DFT results

DFT-PBEsol predicts that Cs2PtF4Cl2(100) (space group No. 139) (d_slab = 13.9 Å) has an E_surf of 0.14 J m-2.
SevenNet-l3i5 (machine-learned potential) gives LiAlS2 (space group No. 160) an atomic volume of 17.7 Å³/atom.
DFT-HSE06 predicts that Rh2Cu5(100) (space group No. 15) (d_slab = 11.4 Å) has a WF of 4.32 eV.
DFT-PBEsol predicts that Cs2CeCl6(111) (space group No. 225) (d_slab = 12.2 Å) has an E_vac − E_VBM of 7.03 eV.
PET-OMat-S (machine-learned potential) predicts that a scandium dopant on a lutetium site in LuO2 (space group No. 12) (1/8 substitution) has a substitution energy of 0.61 eV.
DFT-r2SCAN predicts that In2AlNAs2(100) (space group No. 119) (d_slab = 4.0 Å) has an E_surf of 0.58 J m-2.
DFT-r2SCAN gives the (0001) surface of Ti2Pd2Sn (space group R-3m) (9.5 Å film) a nearest-neighbor distance averaged over all atoms of 2.651 angstrom, a film thickness (nucleus to nucleus) of 7.832 angstrom and a minimum atomic pair distance r_min of 2.567 angstrom.
MACE-MPA-0 (machine-learned potential) gives SrMg2Y(110) (space group No. 123) (d_slab = 8.4 Å) an E_surf of 0.57 J m-2.
DFT-PBEsol predicts that neutral iron on the aluminum site (site 1 of 2) in FeCo4Al3 (space group No. 123) (vs. pure elements, 32 atoms/cell) has a formation enthalpy of 1.31 eV.
N12 predicts that In substituting for Nb in ilmenite-type LiNbO3 (space group R-3) (1 in 8) has a M_tot per cell of 1.999 Bohr magnetons and a maximum site-projected spin moment of 0.465 Bohr magnetons.
DFT-HSE06 gives Zn substituting for V in MgVO3 (space group Cmcm) (8.33% Zn) (remark: doubtful) a calculated largest spacing between adjacent energy levels near the Fermi level of 1.683 eV.
BEEF-vdW gives a (311) film of NiSi2 (about 15 Å thick, with Sn for the outermost Si) a WF of 4.50 eV.
DFT-HSE06 gives an aluminum dopant on a molybdenum site (next to 4 Se and 2 Te) in a sheet of Mo2VSe5Te (1/6 substitution) (remark: doubtful: this k-mesh is coarse for a metal) a WF of 5.41 eV.
PET-OMAD-S (machine-learned potential) predicts that ordered Sr1.5Ca1.5V2O7 (space group No. 65) has a Debye temperature derived from elastic moduli of 630.8 K.
DFT-HSE06 predicts that ordered PbS0.2Se0.4Te0.4(010) (space group No. 12) (d_slab = 6.6 Å) has a calculated direct gap Eg,dir of 0.312 eV.
DFT-PBEsol gives CaPdGa2Ge(100) (space group No. 107) (d_slab = 4.1 Å) an E_surf of 1.07 J m-2.